{"formula": "α-cristobalite SiO2(101) with 4.9 single silanols per nm²", "case": "reaction O-Hf(C5H5)(NMe2)2* → O-HfH(C5H5)(NMe2)* + MeN=CH2 (β-hydride elimination; following O-H* + HfCp(NMe2)3 → O-Hf(C5H5)(NMe2)2* + HNMe2; the grafted Hf is bonded to one O of the surface), 1.63 nm² cell", "xc": "r2SCAN+rVV10", "transition-state interatomic distance of the Hf–H bond made in the reaction [Å]": 1.87, "transition-state interatomic distance of the C–H bond broken in the reaction [Å]": 1.91, "transition-state interatomic distance of the Hf–N bond broken in the reaction [Å]": 2.92, "lower bound on the imaginary frequency of the transition state [cm^-1]": 75}
{"formula": "hydroxylated monoclinic HfO2(-111) with 2.3 terminal and 2.3 bridging OH/nm²", "case": "reaction O-Hf(NMe2)3* → O-HfH(NMe2)2* + MeN=CH2 (β-hydride elimination; following O-H* + Hf(NMe2)4 → O-Hf(NMe2)3* + HNMe2; the grafted Hf is bonded to two O of the surface), cell cross-section 1.31 nm² parallel to the surface", "xc": "r2SCAN+rVV10", "remark": "the saddle may be that of another motion", "transition-state interatomic distance of the Hf–H bond made in the reaction [Å]": 1.92, "transition-state interatomic distance of the C–H bond broken in the reaction [Å]": 2.28, "transition-state interatomic distance of the Hf–N bond broken in the reaction [Å]": 2.42, "lower bound on the imaginary frequency of the transition state [cm^-1]": 191}